With r²SCAN+rVV10, we obtain for tetragonal Mg12AsTe10Br (#111) a theoretical band-gap energy of 2.60 eV. With r2SCAN meta-GGA, we obtain for tetragonal intermetallic LaGa6 (#125) a heat of formation of -0.41 eV atom⁻¹. Calculations on orthorhombic yttrium iridium germanide Y3Ir2Ge6 (#71) with r2SCAN meta-GGA yield a density of 8.19 g cm⁻³, an energy above the lowest-energy combination of other phases of 174 meV per atom, a cohesion energy of 5.18 eV atom⁻¹ and a density of states at the Fermi level of 0.38 per eV per atom. Calculations on rhombohedral Pt2BP7F24 (#160) with HSE06+D3 yield a volume of 16.6 Å³/atom. With r2SCAN meta-GGA, we obtain for TaMo2Ga2B4 (Immm) a shear elastic modulus of 165 GPa and an elastic modulus (E) of 407 GPa. Calculations on cubic Be3Zn4Si3O12S (#218) with r2SCAN meta-GGA yield a bulk modulus B0 of 136 GPa. With r²SCAN+rVV10, we obtain for trigonal ordered MoTe1.5Se0.5 (#156) a shear elastic modulus of 31 GPa and an elastic modulus (E) of 75 GPa. Calculations on Sr3Cu4Tc2O5S4 (C2/m) with r2SCAN meta-GGA yield a density of 5.53 g cm⁻³, an energy above the lowest-energy combination of other phases of 69 meV per atom and a cohesion energy of 4.83 eV atom⁻¹. Calculations on orthorhombic Ac9Sb4As2N3 (#62) with r²SCAN+rVV10 yield a density of 7.73 g cm⁻³, an energy above the lowest-energy combination of other phases of 57 meV per atom and a cohesion energy of 5.18 eV atom⁻¹. With HSE06 hybrid DFT, we obtain for triclinic VTaZn2La4O12 (#2) a theoretical band-gap energy of 3.11 eV. Calculations on rhombohedral InBi8Ag7Cs16Br48 (#148) with HSEsol yield a volume of 35.5 Å³/atom. With r2SCAN meta-GGA, we obtain for CuMgBeAlS4 (I-4) a heat of formation of -1.18 eV atom⁻¹. Calculations on monoclinic WSi2N4 (#11) with r2SCAN meta-GGA yield a theoretical band-gap energy of 0.00 eV. With r2SCAN meta-GGA, we obtain for hexagonal zirconium tantalum aluminum carbide ZrTa2AlC2 (#194) a density of 10.02 g cm⁻³, an energy above the lowest-energy combination of other phases of 6 meV per atom, a cohesion energy of 7.48 eV atom⁻¹ and a density of states at the Fermi level of 0.24 per eV per atom. With r2SCAN meta-GGA, we obtain for the (100) surface of KBiO3 (Fd-3m) (remark: may be polar) a surface energy of 0.85 J/m^2. With r²SCAN+U+rVV10, we obtain for the (012) facet of monoclinic Sr3CuO6 (#14) a surface energy of 0.86 J/m^2.